Calculated properties

formula & symmetry & case & method & remark & result \\
\hline
Suzuki-type CoLi$_6$Cl$_8$ & - & - & DFT-PBE & doubtful: the average over energy may be far from the value at the Fermi level itself, and can even change the other way & density of states within about 0.4 eV of the Fermi energy 0.260 states/eV per atom; spin polarization ratio near the Fermi energy -96.68 % \\
Al$_4$Ba & #139 & pressure: 2 GPa & DFT-PBEsol & - & density of states within about 0.2 eV of the Fermi energy 0.262 states/eV per atom \\